Compound & Space group & System & Method & Remark & Result \\
\hline
MoOCl3 adsorbed on Mo(110) precovered with 7.1 CH3 per nm² & - & 1.12 nm² cell & RPBE//rev-vdW-DF2 & the same calculation in rev-vdW-DF2 missed its lab check on clean surfaces; the layer rearranges into a higher form than its reference, and a lower one may exist; an adsorbed state may be short-lived; it may split as it lands & change in E$_{ads}$ with respect to the pristine surface (positive = less strongly bound) 3.16 eV \\
reaction of Rh(hfac)(CO)$_{2}$ with Al(CH$_{3}$)$_{2}$Cl in the gas phase to give RhCl(CO)$_{2}$ and Al(hfac)(CH$_{3}$)$_{2}$ & - & hfac: hexafluoroacetylacetonate & transition-state theory with Eckart tunneling on r²SCAN-D4//ωB97X-D3(BJ) & not checked against measurements; overstated, as the saddle lies below the reactants & log₁₀ of the rate coefficient in cm³ molecule⁻¹ s⁻¹ at 100 °C in the high-pressure limit -10.2; log₁₀ of the rate coefficient in cm³ molecule⁻¹ s⁻¹ at 200 °C in the high-pressure limit -11.3; log₁₀ of the rate coefficient in cm³ molecule⁻¹ s⁻¹ at 300 °C in the high-pressure limit -12.1; log₁₀ of the rate coefficient in cm³ molecule⁻¹ s⁻¹ at 400 °C in the high-pressure limit -12.6 \\
CH3CHO adsorbed on Al/Cu-terminated η2-CuAl(001) (axes b < c < a) & - & - & r²SCAN+rVV10//rev-vdW-DF2 & the same calculation in rev-vdW-DF2 missed its lab check on binding energies & harmonic free energy of adsorption at 10 Pa and 200 °C -0.62 eV; harmonic free energy of adsorption at 10 Pa and 300 °C -0.35 eV; harmonic free energy of adsorption at 10 Pa and 400 °C -0.08 eV \\
bare Ir(111) surface & - & band of the Ta-Cl stretch of Cl bonded to Ta (one mode per cell) at the reacting site after the step TaCl5 → TaCl4* + Cl*, A$_{cell}$ = 1.0 nm² & GGA-PBEsol & such values missed their lab check in r2SCAN+rVV10; the product may have lower forms & band position (harmonic approximation) 375 cm^-1 \\
O_i in the interfacial region of HfO$_{2}$ on Si(001) & - & 0.9 Å into the amorphous HfO2 from interface 2, the lower (001) face of Si against HfO2, bonded to 1 Hf + 1 Si at charge 0, bonded to 1 Hf + 1 Si at charge -2, Fermi level at the VBM of Si, against O2 molecules & r²SCAN & one site in one model; the defect moves or rebonds away from this site; not checked against measurements & formation energy of the 0 charge state -3.88 eV \\
H_i in the interfacial region of Si$_{2}$N$_{2}$O on Si(001) & - & 0.1 Å from interface 2 in a-Si$_{2}$N$_{2}$O, bonded to 1 N for q = +1 and to 1 Si for q = -1 & r²SCAN & one site in one model; its depth differs with its charge; the same calculation in HSE06 missed its lab check & effective correlation energy U_eff at charge state 0 -0.93 eV \\
wurtzite gallium(III) nitride & P6$_{3}$mc & $\mathrm{Nb_{Ga}}$ defect, charge 0, spin 1, about C3v symmetry, nucleus: Nb with 4 N at 2.06 to 2.16 Å, part of the defect and with the most spin & HSE & - & spin density integrated over the atom's Voronoi cell 1.508 electrons; s contribution to the site's PAW-sphere spin magnetisation 0.012 electrons; l = 1 component of the spin population in the atom's PAW sphere 0.008 electrons; integrated d spin density inside the atomic PAW sphere 1.411 electrons \\
Si2Cl6 adsorbed on Co/Si-terminated CoSi(100) precovered with 2.6 acac per nm² & - & 1.56 nm² cell, acac: acetylacetonate & optB88-vdW//rev-vdW-DF2 & the same calculation in rev-vdW-DF2 missed its lab check on clean surfaces; an adsorbed state may be short-lived; the clean surface's cell may differ in width; it binds differently on the clean surface & change in E$_{ads}$ with respect to the pristine surface (positive = less strongly bound) 1.01 eV \\
α-cristobalite SiO$_{2}$ (101) slab, NH$_{2}$ coverage 4.9 nm⁻² & - & etch step (*O)3SiF + HF(g) + HF(g) → (*O)2SiF2 + *OH + HF(g) (HF breaking the Si-O back bond, with a second HF as the proton's relay), 1.63 nm² slab model & HSE06-D3(BJ)//r²SCAN+rVV10 with a ωB97M-V cluster correction & not checked against measurements; the surface is metastable, as it has a lower form & coadsorption energy E$_{coads}$ of both reactant molecules (negative = bound) -1.12 eV; reaction energy from separated reactants to separated products 0.27 eV; final-state energy relative to the separated reactants (products still adsorbed) -0.27 eV \\
TiSi (titanium monosilicide) & Pnma & Rh dissolved, chemical-potential range limited by precipitation of the pure elements or by vacancies forming spontaneously, without other compounds as competing phases & RPBE on r²SCAN geometries & not checked against measurements & Q$_{int}$ (equilibrium, Ti-rich, from the most stable site) 4.45 eV; Q$_{int}$ (equilibrium, Si-rich, from the most stable site) 4.05 eV \\
the reaction Si2H6* → 2 SiH3* on Si-terminated C54-TiSi2(111) precovered with 1.7 C6H6 per nm² & - & 1.82 nm² cell & optB88-vdW//rev-vdW-DF2 & the same calculation in rev-vdW-DF2 missed its lab check on clean surfaces' barriers; the saddle is mainly another motion than the bond's breaking; further bonds break past the saddle & E$_{a}$ of the reverse step, with the products adsorbed apart as the reference 0.58 eV; apparent activation barrier, referenced to the gas-phase reactant -0.40 eV \\
amorphous indium-gallium oxide (1:1 In:Ga) & - & O atom (bonded to 2 In and 1 Ga at 1.83 to 2.36 Å), no defects, quench #8 & r²SCAN with semicore states & such values missed their lab check; a learned potential made the glass & ¹⁷O C_Q 5.56 MHz \\
amorphous Al2O3 between TiN(001) electrodes & - & added O atom (bonded to 6 Ti at 2.16 to 2.21 Å; 4.2 Å into the electrode from the electrode's outer plane) at O on N's site (4.2 Å into the electrode from the electrode's outer plane) in a stack & r²SCAN ΔSCF & atoms' shifts narrowly missed their lab check; one small model of the interface; the stack has a lower, rebuilt form; the shift's zero is unsure by a few tenths of an eV; includes this model's interface dipole & O 1s XPS chemical shift from the mean binding energy 3–5.5 Å from the metal electrode in defect-free amorphous Al$_{2}$O$_{3}$ -1.29 eV \\
zincblende aluminium phosphide & - & $\mathrm{Ta_{Al}}$ defect, charge state +2, free-carrier scattering neglected, defect concentration 1 × 10²⁰ cm⁻³, T = 300 K, RTA & HSE06 (partly with r²SCAN force constants) + T-matrix and Boltzmann transport & the same calculation in r2SCAN missed its lab check on dopants that give free carriers; the defect's scattering is probably a little low; from a small supercell, whose images affect the defect strongly & vibrational frequency below which modes carry 50% of the phonon heat flux 3.7 THz; phonon mean free path at 50% cumulative thermal conductivity 55 nm \\
additional phosphorus atom in the amorphous W$_{2}$C matrix & - & initially placed in the largest voids and relaxed, averaged over sites & PBEsol on r²SCAN geometries & the same calculation in r2SCAN missed its lab check; a learned potential made the glass; the glass settled further at some sites; single hops understate the barrier to diffusion & lowest hopping barrier (single jump) 1.73 eV \\
Re on In's site in free-standing monolayer InSe & - & - & HSE & a hybrid suits the metal reservoir poorly; not checked against measurements & formation energy, neutral charge state, elemental references hcp Re and solid In 3.92 eV \\
substitutional S on the Si site at the Si-terminated NiSi$_{2}$(111)/Ta-terminated WC-type TaN(0001) coincidence interface & - & Si-site substitutional solute 1.0 Å off the interface plane, 1 solute per 0.88 nm², 7:12 surface-cell ratio, 10.9° in-plane rotation, TaN under -1% and -1% strain & r²SCAN & not checked against measurements; an idealized interface, with no sites tried inside the TaN & segregation energy relative to a substitutional site in bulk NiSi$_{2}$ (negative = favorable segregation) -0.56 eV \\
6-layer stack of BN in Ab Bc Ca Ab Bc Ab stacking & - & registry given bottom first, anions in caps & LDA & not checked against measurements & interlayer spacing between layers 1 and 2 from the bottom (nearest atomic planes) 3.228 angstrom; interlayer spacing between layers 2 and 3 from the bottom (nearest atomic planes) 3.233 angstrom; interlayer spacing between layers 3 and 4 from the bottom (nearest atomic planes) 3.233 angstrom; interlayer spacing between layers 4 and 5 from the bottom (nearest atomic planes) 3.232 angstrom; interlayer spacing between layers 5 and 6 from the bottom (nearest atomic planes) 3.227 angstrom \\
WSi$_{2}$ (C11b), (112)[1-10] symmetric tilt GB, Sn on Si site & - & substituting for Si on the boundary plane, one solute atom per 0.82 nm² & r²SCAN & not checked against measurements; the solute relaxes over 1 Å off that site & segregation energy relative to a substitutional site in bulk WSi$_{2}$ (negative = favorable segregation) -0.94 eV \\
pristine Rh(111) & - & O atom (in C3NiO3; bonded to C; O-C 1.14 Å) of the adsorbed product of the step Ni(CO)4 → Ni(CO)3* + CO*, θ = 1.01 nm⁻² & PBEsol ΔSCF on r²SCAN+rVV10 geometries & not checked against measurements; the product may have lower forms; a charge-transfer final state, so the main line may lie higher & BE(O 1s) + Φ(adsorbate-free surface) − BE(O 1s, O bonded to C in Ni(CO)$_{4}$ gas) -2.44 eV \\
reaction SiH2I2* → SiHI2* + H* on Si-terminated CoSi2(111) precovered with 2.7 Me-amd per nm² & - & 1.49 nm² cell, Me-amd: N,N'-dimethylacetamidinate & harmonic transition-state theory on RPBE//rev-vdW-DF2 & the layer has a lower arrangement that the search missed; the barrier may be too low, as DFT didn't follow the whole path; the reactant is unbound in this method, so this means little & log10 of the forward rate coefficient in s⁻¹ at 200 °C 1.0; log10 of the forward rate coefficient in s⁻¹ at 300 °C 3.0; log10 of the forward rate coefficient in s⁻¹ at 400 °C 4.4 \\
amorphous Ta$_{2}$O$_{5}$ with an areal OH density of 4.7 groups/nm² & - & reaction O-Ti(OiPr)3* + H2O → O-Ti(OH)(OiPr)2* + iPrOH (co-reactant's ligand exchange; following O-H* + Ti(OiPr)4 → O-Ti(OiPr)3* + iPrOH; the grafted Ti is bonded to two O and one OH of the surface), lateral cell area of 1.27 nm² & HSE06-D3(BJ)//r²SCAN+rVV10 & r2SCAN+rVV10 missed its lab check on barriers; one patch of a glass that a learned potential made; the barrier may be largely the molecule's release from another site & E$_{a}$ (relative to the adsorbed state) 0.93 eV; E$_{TS}$ relative to separated reactants 0.29 eV; ΔE‡_rev (adsorbed products) 0.05 eV \\
gas-phase EI fragmentation MgCl(NiPr$_{2}$) + e⁻ → [NiPr$_{2}$]⁺ (rearrangement ion) + MgCl + 2e⁻ & - & - & ωB97M-V//ωB97X-D3(BJ) & not checked against measurements & reaction threshold energy from thermochemistry at 0 K 7.72 eV \\
gas-phase ligand exchange Ir(EtCp)(CO)2 + AlCl3 → IrCl(CO)2 + Al(EtCp)Cl2 & - & - & PW6B95-D3(BJ)//ωB97X-D3(BJ) & not checked against measurements & singlet TS enthalpy at 298 K with respect to the isolated reactants (step 2 of 2) 19.9 kJ mol⁻¹ \\
Si(111), with one OH on each top Si atom & - & ordered monolayer of the silanetriol C12H28O3Si (O-H* + R-Si(OH)3 → O-Si(OH)2R* + H2O, R = dodecyl) & BEEF-vdW on rev-vdW-DF2 geometries & this kind of calculation missed its lab check; the silanes aren't cross-linked & optimal packing density in terms of energy per molecule, comparing 3.13 and 3.91 3.13 molecules/nm² \\
bare Co(0001) & - & reaction AlHMe2 → AlMe2* + H* (dissociative adsorption), 0.84 nm² cell & r²SCAN+rVV10 & - & zero-point vibrational energy (ZPVE) correction to the reaction energy of the product relative to the separated reactants 0.02 eV \\
Ta5N6 & P63/mcm & Ni migration by the interstitial mechanism & r²SCAN & - & QTAIM (Bader) net atomic charge of Ni at the saddle point 0.37 e; magnetic moment of Ni at the transition state 0 μB; saddle-point relaxation volume 12.1 Å3; nearest nickel-nitrogen distance at the transition state 1.80 angstrom \\
ligand substitution [Cu(C$_{2}$H$_{8}$N$_{2}$)$_{2}$(H$_{2}$O)$_{2}$]²⁺ + C$_{2}$H$_{8}$N$_{2}$ ⇄ [Cu(C$_{2}$H$_{8}$N$_{2}$)$_{3}$]²⁺ + 2 H$_{2}$O in aqueous medium & - & ligand, in any protonation state: ethylenediamine & PBE0-D3(BJ)/SMD//B3LYP-D4 with no outer waters & the same calculation in ωB97M-V/SMD missed its lab check; the method's mean absolute error on like measurements is 10.0 log units & log10 of the stability constant at 25 °C 2.4 \\
m-hafnium dioxide & - & nearest-neighbor $\mathrm{Sc_{Hf}}$–$\mathrm{Zr_{Hf}}$ pair, charge state -1 & r²SCAN & such values missed their lab check, which had only other elements & initial-state Hf 4f core-level binding energy shift relative to the pristine crystal for an atom 3.1 Å from the defect center -0.27 eV \\
hydroxylated (001) face of monoclinic-phase ZrO$_{2}$ bearing 7.5 bridging OH groups per square nanometer & - & surface O atom (bonded to H and 2 Zr, and to Hf of the adsorbate; level with the adsorbate-free surface's top heavy atom) beside the adsorbed product of the step O-H* + Hf(NMe2)4 → O-Hf(NMe2)3* + HNMe2, θ = 0.93 nm⁻² & HSE06 ΔSCF on r²SCAN+rVV10 geometries & its lab check passed, but had no case like this; the product may have lower forms & O 1s binding energy (referenced to the vacuum level of the adsorbate-free surface, calibrated to one measured line) 536.97 eV; O 1s core-level shift with respect to the substrate line 1.92 eV \\
amorphous In-Ga-Zn oxide (In:Ga:Zn = 2:1:3) & - & O atom (neighbours Zn at 1.92 Å (which has 4 O), Zn at 1.97 Å (4 O), In at 2.19 Å (5 O), In at 2.20 Å (6 O); 2.67 Å from the defect) at an O vacancy holding one H (charge +1; as H on metal; the missing O was bonded to 2 In and 2 Zn; nearest metals Zn at 2.0 Å, In at 2.1 Å, In at 2.4 Å, Zn at 2.5 Å and Zn at 3.5 Å) & r²SCAN ΔSCF & not checked against measurements; a learned potential made the glass; without the cell's charged background, about 0.2 eV higher per unit of positive charge & O 1s core-level shift (CLS) from the mean O binding energy in the pristine film 0.47 eV \\
reaction Pt(CH3)2(cod)* → Pt(CH2)(CH3)(cod)* + H* on Pt(111) & - & cod: 1,5-cyclooctadiene & RPBE//rev-vdW-DF2 & this method puts whole depositions too far uphill; an adsorbate's ring lies on the surface, and has nearly left its metal & reaction energy with each species adsorbed separately 0.12 eV \\